Simulation summary

amorphous HfO2 between Ru(0001) electrodes, O atom (bonded to 2 Hf at 1.99 to 2.12 Å and 1 Ru at 2.30 Å; 1.9 Å into the amorphous HfO2 from the electrode's outer plane) in a stack / r²SCAN ΔSCF (remark: atoms' shifts narrowly missed their lab check; one small model of the interface; the stack has a lower, rebuilt form; the shift's zero is unsure by a few tenths of an eV) / core-level O 1s binding-energy shift (relative to the mean line 3 to 5.5 Å from the metal in the amorphous HfO2) 0.06 eV
InGaZnO4 quenched into the amorphous state at 270 K ps⁻¹, O atom (neighbours Ga at 1.93 Å (which has 5 O), Zn at 2.04 Å (4 O), In at 2.19 Å (6 O), In at 2.22 Å (6 O)), defect-free quenched configuration #4 / r²SCAN ΔSCF (remark: not checked against measurements; a learned potential made the glass) / core-level O 1s binding-energy shift (relative to its element's mean in the defect-free film) 0.38 eV
amorphous In-Ga-Zn oxide (In:Ga:Zn = 2:3:1), O atom (neighbours Ga at 1.84 Å (which has 3 O), Ga at 1.89 Å (4 O), Ga at 2.04 Å (6 O); 2.95 Å from the defect) at an O vacancy holding one H (charge +1; as H on metal; the missing O was bonded to 1 In and 2 Ga; nearest metals Ga at 1.7 Å, In at 2.0 Å, Ga at 2.8 Å, Ga at 2.9 Å and Ga at 3.3 Å) / HSE06 ΔSCF on r²SCAN geometries (remark: not checked against measurements; a learned potential made the glass; without the cell's charged background, about 0.2 eV higher per unit of positive charge) / core-level O 1s binding-energy shift (relative to its element's mean in the defect-free film) 0.04 eV
bare w-ZnO(10-10), O atom (in MoO2; bonded to Mo, and to Zn of the surface; one of 2 alike) of the adsorbed product of the step MoO2Cl* → MoO2* + Cl* (earlier: MoO2Cl2 dissociates at its bond to Cl), surface coverage 0.75 nm⁻² / r²SCAN ΔSCF on r²SCAN+rVV10 geometries (remark: not checked against measurements; the product may have lower forms) / core-level O 1s binding-energy shift (relative to O bonded to Mo in gaseous MoO2Cl2) -3.20 eV / initial-state part of the O 1s shift (relative to O bonded to Mo in gaseous MoO2Cl2) -1.78 eV / final-state (screening) part of the O 1s shift (relative to O bonded to Mo in gaseous MoO2Cl2) -1.42 eV
0.5 ML O(3-fold hollow)/Mo(110)-(2×1), O atom (in C2F3O2; bonded to C, and to 3 Mo of the surface) of reacted CF3COOH (split into C2F3O2 (on Mo) and H (on Mo)), surface coverage 0.89 nm⁻² / RPBE ΔSCF on r²SCAN+rVV10 geometries (remark: not checked against measurements; other products may be lower) / core-level O 1s binding-energy shift (relative to O bonded to C in gaseous CF3COOH, after adding the adsorbate-free surface's work function) -2.11 eV
amorphous HfO2 sandwiched between TaN(001) electrodes with 4.8 additional O atoms/nm², O atom (bonded to 3 Hf at 2.00 to 2.13 Å; 2.4 Å from the defect's centre; 4.1 Å into the amorphous HfO2 from the electrode's outer plane) at interstitial O (2.2 Å into the amorphous HfO2 from the electrode's outer plane) in a stack / PBEsol ΔSCF on r²SCAN geometries (remark: atoms' shifts narrowly missed their lab check; one small model of the interface; the stack has a lower, rebuilt form) / core-level O 1s binding-energy shift (relative to the same atom without the defect) -0.27 eV / initial-state part of the O 1s shift (relative to the same atom without the defect) -0.26 eV / final-state (screening) part of the O 1s shift (relative to the same atom without the defect) -0.01 eV
bare hexagonal La2O3(0001), O atom (in CH3O; bonded to C, and to 3 La of the surface; accepting an H bond from O) of reacted MeOH (split into CH3O (on La) and H (on La and O)), coverage 0.83 per nm² / HSE06 ΔSCF on r²SCAN+rVV10 geometries (remark: its lab check passed, but had no case like this; the substrate's O line converged slowly; other products may be lower; a little less sure, as it converged slowly) / core-level O 1s binding-energy shift (relative to the substrate's own line) 1.90 eV
non-crystalline In–Ga–Zn oxide with [In]:[Ga]:[Zn] = 4:2:3, O atom (neighbours Ga at 1.87 Å (which has 4 O), In at 2.13 Å (4 O), In at 2.16 Å (5 O); 2.76 Å from the defect) at an O vacancy (charge 0; the missing O was bonded to 1 In, 1 Ga and 2 Zn; nearest metals Ga at 1.7 Å, Zn at 1.9 Å, Zn at 2.0 Å, In at 2.9 Å and Ga at 3.2 Å) / LAK ΔSCF on r²SCAN geometries (remark: not checked against measurements; a learned potential made the glass) / core-level O 1s binding-energy shift (relative to its element's mean in the defect-free film) -0.12 eV